PtVNb2 (space group P4_2/mmc) was studied in DFT (r2SCAN), where its mean Bader basin volume (Nb) equals 14.9 Å³, its mean Bader basin volume (V) equals 12.3 Å³ and its mean Bader basin volume (Pt) equals 23.6 Å³.